| compound | symmetry | system | functional | remark | result |
|---|---|---|---|---|---|
| gaseous La(iPr-fmd)2 | - | name: bis(N,N'-diisopropylformamidinato)lanthanum | B2GP-PLYP-D3(BJ)//ωB97X-D3(BJ) | not checked against measurements | IE_v 4.16 eV; adiabatic ionization energy 3.96 eV; EA (adiabatic) 0.18 eV; vertical detachment energy (VDE) of the anion 0.27 eV |
| bare β-Si3N4(0001) | - | band of the rock of CH2 bonded to C and N (mixed with the rock of CH3 bonded to C; 3 modes per cell) at the reacting site after the step Hf(NEtMe)4 → Hf(NEtMe)3* + NEtMe*, 1.5 nm² cell | DFT-PBEsol | such values missed their lab check in r2SCAN+rVV10; the product may have lower forms | intensity-weighted mean harmonic frequency 750 cm⁻¹ |
| hydroxylated monoclinic HfO2(-111), with 2.3 terminal OH and 2.3 bridging OH per nm² | - | Hf atom (in C6H15HfN2; bonded to 2 N and C, and to 2 O of the surface) of the adsorbed product of the step O-Hf(NEtMe)3* → O-Hf(NEtMe)(NMeCHMe)* + HNEtMe (earlier: Hf(NEtMe)4 binds at O-H and loses NEtMe as HNEtMe), coverage 0.76 per nm² | HSE06 ΔSCF on r²SCAN+rVV10 geometries | not checked against measurements; the product may have lower forms; less sure for a transition metal in a compound | ΔE$_{B}$(Hf 4f7/2) relative to Hf with 4 N nearest neighbors in gas-phase Hf(NEtMe)4 0.26 eV |
| gaseous MoCl5(OH) | - | - | PBE0-D3(BJ) | - | μ 1.55 D; highest occupied molecular orbital (HOMO) energy -8.88 eV; calculated HOMO/LUMO gap, ΔE$_{H}$-L 3.25 eV; E$_{ZPVE}$ 53.6 kJ mol⁻¹; standard entropy S° at 298 K 434 J/(mol K); harmonic ν̃ of the most intense IR band 656 cm⁻¹ |
| ring-C6 adsorbed on Ni/Si-terminated NiSi(111) | - | ring-C6: a ring of bare carbon atoms | rev-vdW-DF2 | the surface itself rearranges | shortest C–Si bond length between adsorbate and surface 1.83 Å; shortest C–Ni bond length between adsorbate and surface 1.99 Å; longest C–C bond in the adsorbed species 1.46 Å |
| In-Ga-Zn oxide (amorphous, 3:1:1 metal atomic ratio) | - | Zn atom (bonded to 4 O; 1.84 Å from the defect) at an O vacancy (charge 0; the missing O was bonded to 2 In and 1 Zn; nearest metals In at 1.7 Å, Zn at 1.8 Å, In at 1.9 Å, In at 3.3 Å and Zn at 3.3 Å) | LAK on r²SCAN geometries | such values missed their lab check; a learned potential made the glass; it may ionize in a larger cell; includes a lasting rearrangement of the glass | zinc-67 quadrupolar coupling C_Q 24.2 MHz |
| the Au vacancy on Au-terminated fluorite AuAl2(100) | - | ideal cut, lowest-energy termination | RPBE | not checked against measurements; its lowest form is 2 × Au vacancy plus Au on Al's site plus Al adatom; this ideal face wouldn't be stable in equilibrium | E$_{f}$,eff (300 °C, stoichiometric bulk reference) 0.31 eV |
| gaseous FeCl2⁻ | - | quartet, anion of: iron dichloride | ωB97X-D3(BJ) | - | center-to-ligand Fe-Cl separation 2.200 Å; bond angle ∠(Cl–Fe–Cl) 180 degrees |
| w-AlN:Dy with Dy at 33.3% of cation sites | - | stress-free, one quasi-random Al32Dy16N48 cell, uniform polarization reversal through the layered hexagonal structure | r²SCAN+rVV10 | not checked against measurements | polarisation switching barrier 225.9 meV per formula unit; energy of the switched state relative to the initial state, with the dopant sites unchanged 2.0 meV per formula unit; spontaneous polarisation along c, taken as half the switched charge 107.8 μC cm⁻² |
| bond scission in SiCl$_{3}$I* yielding SiCl$_{3}$* + I* on TiSi$_{2}$(111) (Strukturbericht C54, Si-terminated, 8.8 preadsorbed Si* per nm²) | - | 1.36 nm² cell | optB88-vdW//rev-vdW-DF2 | the same calculation in rev-vdW-DF2 missed its lab check on clean surfaces' barriers | transition-state energy relative to the adsorbed reactant 0.43 eV; reverse E$_{a}$ relative to isolated adsorbed products 1.20 eV; energy of the activated complex relative to the reactant in the gas phase -0.18 eV |
| clean Cu(111) | - | reaction [C4H9S]* + Ru(tmm)(CO)3 → [C4H9S]Ru(tmm)(CO)2* + CO (Ru(tmm)(CO)3 = tricarbonyl(trimethylenemethane)ruthenium) at a full inhibitor layer of diethyl sulfide (bound by Et2S → C4H9S* + ½ H2; 2.7 per nm²), 1.48 nm² cell, gas at 10 Pa | transition-state theory on optB88-vdW//r²SCAN+rVV10 | not checked against measurements; an unconfirmed saddle; the separated products may be too high; with estimated vibrations | log10 of the net rate per site in s⁻¹ at 150 °C, for this reaction in the absence of competing ones -13.2; log10 of the net rate per site in s⁻¹ at 250 °C, for this reaction in the absence of competing ones -10.8; log10 of the net rate per site in s⁻¹ at 350 °C, for this reaction in the absence of competing ones -9.2 |
| Y3Ge4 | Cmcm | r2SCAN structure, axes a < b < c | DFT-PBEsol | - | G/A (ballistic) across (001) 0.280 ×10¹⁵ S/m²; G/A (ballistic) across (100) 0.301 ×10¹⁵ S/m²; G/A (ballistic) across (010) 0.234 ×10¹⁵ S/m²; G/A (ballistic) across (110) 0.293 ×10¹⁵ S/m²; G/A (ballistic) across (101) 0.298 ×10¹⁵ S/m²; G/A (ballistic) across (011) 0.239 ×10¹⁵ S/m² |
| clean Si(001)-(2×1) with a single substitutional P in the top layer, at the nearest equivalent site not directly bonded to the reaction site | - | reaction SiH4(g) → SiH3* + H* (dissociative adsorption) at the two atoms of one dimer (bare Si and bare Si), 2.36 nm² cell | r²SCAN+rVV10 | - | bond distance of the new Si-Si bond in the product state 2.34 Å; r(H-Si), bond formed, in the product geometry 1.49 Å |
| isolated neutral Ni–Hf atom pair | - | lowest electronic state found, the interaction energy over the bare nuclei's repulsion | scalar-relativistic r²SCAN | not checked against measurements | V(r)/[Z₁Z₂e²/(4πε₀r)] at a separation of 0.3 Å 0.113; V(r)/[Z₁Z₂e²/(4πε₀r)] at a separation of 0.35 Å 0.0871; V(r)/[Z₁Z₂e²/(4πε₀r)] at a separation of 0.4 Å 0.0670; V(r)/[Z₁Z₂e²/(4πε₀r)] at a separation of 0.45 Å 0.0523; V(r)/[Z₁Z₂e²/(4πε₀r)] at a separation of 0.5 Å 0.0415; V(r)/[Z₁Z₂e²/(4πε₀r)] at a separation of 0.6 Å 0.0266 |
| hydroxylated m-ZrO$_{2}$($\bar{1}$11) with 4.5 bridging OH/nm² | - | reaction [C4H9S]* + Hf(NMe2)4 → NMe2* + [C4H9S]Hf(NMe2)3 (Hf(NMe2)4 = tetrakis(dimethylamido)hafnium) at a full inhibitor layer of butanethiol (bound by BuSH + OH* → C4H9S* + H2O; 3.0 per nm²), 1.33 nm² cell | HSE06-D3(BJ)//r²SCAN+rVV10 | not checked against measurements; in the adsorbed product the ligand only bridges to the surface | reaction energy with the products still adsorbed, referenced to the separated reactants -0.73 eV |
| B1 magnesium oxide | - | As$_{Mg}$ defect | r²SCAN with HSE06 band edges | a charge may not be stable; the host's gap may be too narrow | acceptor ionization energy (−1/0) 5.76 eV; (−1/0) charge transition level below the CBM 0.78 eV; (−2/−1) charge transition level above the VBM 5.89 eV; (−2/−1) charge transition level below the CBM 0.64 eV |
| monoclinic (P21/c) ZrO2 with Y on 6.25% of the cation sites and F on 3.12% of the anion sites | - | stress-free, one quasi-random Zr30Y2O62F2 cell | DFT (r2SCAN) | - | mean static dielectric constant at fixed strain 19.7; smallest principal component of the clamped static dielectric tensor 16.4; intermediate principal static dielectric constant at constant strain 20.7; largest eigenvalue of the static dielectric tensor at fixed strain 21.9 |
| stack of pseudomorphic Si0.5Ge0.5 on Si(001) | - | interface 2 | HISS | the same calculation in HSE06 missed its lab check | valence band offset (VBM of Si0.5Ge0.5 less that of Si) 0.55 eV |
| C-doped Σ9 (114)[1$\bar{1}$0] symmetric tilt grain boundary in bcc W | - | interstitial, 2.35 solute atoms per nm² | LAK + Landauer transport | the same calculation in r2SCAN missed its lab check on pure metals' clean boundaries; the functionals differ widely on the added resistance; may not be converged | solute-induced increase in specific grain boundary resistance 0.080 fΩ m²; AR 1.63 fΩ m²; average probability of electron reflection 55.5 %; Landauer conductance per unit area 0.3413 ×10¹⁵ S/m² |
| Al/Co-terminated CoAl(110) with adsorbed AlHI | - | - | rev-vdW-DF2 | some starts fell apart, so it may be short-lived | shortest Al–Co bond length between adsorbate and surface 2.31 Å; d$_{min}$(Al_ads-Al_surf) 2.78 Å; shortest H–Co bond length between adsorbate and surface 1.53 Å; intra-adsorbate Al–H bond length 2.00 Å; intra-adsorbate Al–I bond length 2.48 Å |
| bare TiN(100) | - | reaction Ru(PhEt)(Et-chd) → Ru(PhEt)* + Et-chd* (Ru(PhEt)(Et-chd) = (1-ethyl-1,4-cyclohexadiene)(ethylbenzene)ruthenium) at a full inhibitor layer of butanethiol (bound by BuSH → C4H9S* + ½ H2; 5.6 per nm²), less one molecule per cell,, 1.78 nm² cell, gas at 10 Pa | transition-state theory on optB88-vdW//r²SCAN+rVV10 | not checked against measurements; a structure isn't fully relaxed; from a constrained structure, not a true saddle; the final products' energy is unknown; the reference layer relaxed to a lower form; with estimated vibrations | log10 of the net rate per site in s⁻¹ at 150 °C, for this reaction in the absence of competing ones -48.2; log10 of the net rate per site in s⁻¹ at 250 °C, for this reaction in the absence of competing ones -39.2; log10 of the net rate per site in s⁻¹ at 350 °C, for this reaction in the absence of competing ones -33.1 |
| auricupride (AuCu$_{3}$) | - | - | r²SCAN + Boltzmann transport | this method missed its lab check | carrier mean free path of the electrons at 295 K, as the ρλ product over the electron-phonon resistivity 29.7 nm; λ$_{e}$ (current-weighted, T = 295 K) 31.6 nm |
| elementary step CH$_{3}$CH$_{2}$OH* + * → CH$_{2}$CH$_{2}$OH* + H* on Ir(111) | - | - | harmonic transition-state theory on RPBE//rev-vdW-DF2 | - | log10(k$_{f}$/s⁻¹) at 200 °C 3.5; log10(k$_{f}$/s⁻¹) at 300 °C 5.0; log10(k$_{f}$/s⁻¹) at 400 °C 6.0; log10 k$_{b}$ (s⁻¹ per site, unit coverages) at 300 °C 6.0; log10 of the reactive uptake coefficient per gas-surface collision at T = 300 °C -12.4 |
| PO* → O* + P* on Al/Rh-terminated RhAl(110) | - | - | r²SCAN+rVV10//rev-vdW-DF2 | the same calculation in rev-vdW-DF2 missed its lab check | transition-state energy relative to the adsorbed reactant 0.64 eV |
| aqueous cleavage of the Si-O bond of Si(OH)-O at a bridgehead of the cage Si(OSiH2O)3SiH (a cluster model of SiO2) by HF2⁻ | - | 3 further explicit waters, etchant at 1 mol/L, associative path | PBE0-D3(BJ)/SMD//B3LYP-D4 | this method missed its lab check | maximum Gibbs energy rise from the reactants or any minimum to a later transition state at 25 °C 51.3 kJ mol⁻¹; common logarithm of the transition-state theory (TST) rate per bond per second in 1 molar etchant at 25 °C 3.8 |
| Al_Zn with added H near the a-Al$_{2}$O$_{3}$/a-InGaZn$_{4}$O$_{7}$ interface | - | 0.1 Å into the amorphous InGaZn4O7 from interface 1 | TASK | one site in one model; one charge is only metastable; the passivant doesn't stay bonded at the defect; its depth differs with its charge; the same calculation in HSE06 missed its lab check | (+2/+1) charge transition level above the a-InGaZn$_{4}$O$_{7}$ VBM 4.52 eV |
| InP | F-43m | Sb on P's site at the coherent twin boundary on (111), a rotation twin, charge 0 | r²SCAN (VASP) | not checked against measurements | segregation energy at the site closest to the fault plane (negative = bound) -0.004 eV |
| amorphous In-Ga-Zn oxide (In:Ga:Zn = 3:2:1) | - | O atom (bonded to 3 Ga; 3.87 Å from the defect) at interstitial H (charge -1; as a hydroxyl; nearest metals Ga at 2.3 Å, Zn at 2.5 Å, Ga at 2.6 Å, In at 2.8 Å and In at 2.8 Å) | HSE06 on r²SCAN geometries | such values missed their lab check; a learned potential made the glass; metals trap two of the electrons, and in HSE06 such forms are almost never as stable as charge +1; includes a lasting rearrangement of the glass | NQCC C_Q for ¹⁷O 4.77 MHz |
| low-density amorphous InGaZnO$_{4}$ (5.53 g/cm³) | - | O atom (of a hydroxyl; neighbours Ga at 2.05 Å (which has 4 O), In at 2.30 Å (6 O), In at 2.39 Å (5 O); H at 0.987 Å; 0.99 Å from the defect) at an O vacancy holding two H (charge +2; as one H on metal and a hydroxyl; the missing O was bonded to 2 In, 1 Ga and 1 Zn; nearest metals Ga at 1.7 Å, Zn at 2.0 Å, In at 2.6 Å, In at 2.9 Å and Ga at 3.1 Å) | r²SCAN ΔSCF | a learned potential made the glass; without the cell's charged background, about 0.2 eV higher per unit of positive charge | O 1s core-level shift (CLS) from the mean O binding energy in the pristine film 1.72 eV |
| gas-phase reaction Pb(OMe)4 → PbH(OMe)3 + HCHO | - | - | PBE0-D3(BJ) | - | size of the imaginary frequency along the reaction coordinate at the transition state 800 cm⁻¹; d(C-H) of the breaking bond in the transition state 1.431 Å; d(Pb-O) of the breaking bond in the transition state 2.509 Å; internuclear distance of the partially formed Pb-H bond in the activated complex 1.981 Å |
| an isolated pair of neutral Kr and W atoms | - | lowest electronic state found, classical scattering by the repulsive part of the potential, by centre-of-mass energy | scalar-relativistic Hartree-Fock | not checked against measurements | momentum-transport cross section for collisions at 100 eV 5.25 Å²; momentum-transport cross section for collisions at 300 eV 3.27 Å²; momentum-transport cross section for collisions at 1000 eV 1.80 Å²; momentum-transport cross section for collisions at 3000 eV 0.997 Å² |
| In-Ga-Zn oxide (amorphous, 1:1:4 metal atomic ratio) | - | O atom (neighbours Ga at 1.86 Å (which has 4 O), Zn at 1.96 Å (3 O), In at 2.09 Å (5 O); 2.67 Å from the defect) at an O vacancy (charge +1; the missing O was bonded to 1 In and 2 Zn; nearest metals Zn at 1.6 Å, Zn at 1.7 Å, Zn at 2.7 Å, In at 3.0 Å and In at 3.1 Å) | DFT (r2SCAN) | a learned potential made the glass; it may ionize in a larger cell; this form is never the stable one in HSE06 | integrated s spin density within the atom's PAW sphere 0.003 electrons; p-projected spin density integrated over the atomic PAW sphere 0.038 electrons |